Simulation summary

## MnInAlTe4 (space group I-4, no. 82), 600 K
r2SCAN+rVV10 results
κ_lat (a axis): 1.5 W/(m·K)
lattice thermal conductivity κ_l in the b direction: 1.5 W/(m·K)
c-axis lattice thermal conductivity: 2.0 W/(m·K)

## Ag2GaAlO4 (space group I-4, no. 82)
r2SCAN + SOC results
remark: The undoped crystal's own electrons and holes change the coefficient by 10 μV/K or more up to 10¹⁸ per cm³ at 600 K and up to 10¹⁹ at 900 K, and the second set's often at heavier doping and lower temperature too. Those values, of which some even have their sign reversed, hang on the gap, and on giving electrons and holes the same relaxation time. r2SCAN usually makes a gap too narrow. HSE06 gives these bands a gap of 1.95 eV
intrinsic S at T = 600 K (DOS scattering model): -599 μV/K
intrinsic S at T = 900 K (DOS scattering model): -380 μV/K

## LaAgTeS (space group R-3m, no. 166), hole-type charge carriers
HSE06 + SOC results
(PF/τ)_max (300 K): 4.1 ×10¹⁰ W/(m K² s)
(PF/τ)_max (600 K): 9.5 ×10¹⁰ W/(m K² s)
(PF/τ)_max (900 K): 20 ×10¹⁰ W/(m K² s)

## zirconium oxysulfide (space group P2_13, no. 198)
r2SCAN results
largest component of the Pockels tensor: 3.42 pm/V
maximum n³r: 63.4 pm/V
maximum n³r/ε with ε along the applied field: 3.74 pm/V
index of refraction (n): 2.647

## AlMoO(PO4)2 (space group P4/ncc, no. 130)
r2SCAN+U results
centroid of the Al-projected phonon DOS: 485 cm^-1
centroid of the Mo-projected phonon DOS: 277 cm^-1
centroid of the P-projected phonon DOS: 658 cm^-1
centroid of the O-projected phonon DOS: 517 cm^-1

## La2NCl3 (space group Ibam, no. 72)
r2SCAN results
high-frequency dielectric constant: 4.08
index of refraction (n): 2.02
birefringence: 0.101
reflectivity below the band gap: 0.114
electronic polarizability: 17.9 Å³ per formula unit
ω_LO,max: 549 cm^-1

## MgBeSe2 (space group I-42d, no. 122)
r2SCAN results
remark: without LO-TO splitting
top zone-centre optical mode: 498 cm^-1

## VO(S2O7)(SO4) (space group P-1)
r2SCAN+rVV10 results
remark: without LO-TO splitting
top zone-centre optical mode: 1311 cm^-1